First-principles data

When the reaction Ru(tmm)(CO)3 → Ru(tmm)(CO)2* + CO* (with further changes of bonds; Ru(tmm)(CO)3 = tricarbonyl(trimethylenemethane)ruthenium) on unpassivated (010)-oriented NiSi (Pnma axes, with b the smallest lattice constant) (cell footprint 1.13 nm², gas pressure set to 10 Pa) is calculated with transition-state theory on optB88-vdW//r²SCAN+rVV10 (remark: r2SCAN+rVV10 missed its lab check on sticking probabilities; a lower, reacted state exists; the adsorbed molecule has a nearly broken bond; the slab has a lower form), the Arrhenius E$_a$ of the reaction from the adsorbed state at 250 °C is 0.43 eV, the log10[k(250 °C)/s⁻¹] for the adsorbed precursor state reacting is 8.7 and the lg(r$_f$ / s⁻¹) per site, reverse reaction excluded, T = 250 °C is 4.2.
When rearranged bare monoclinic HfO$_2$(001) after replacement of 0.9 O/nm² with 2 F each (surface area of 1.05 nm² per cell) is calculated with r²SCAN+rVV10 (remark: a rebuilt layer, which a real surface needn't reach), the E$_{VBM}$ − E$_{vac}$ for the upper half of the slab is -7.89 eV and the E$_{LUMO}$ − E$_{vac}$ for the upper half of the slab is -3.05 eV.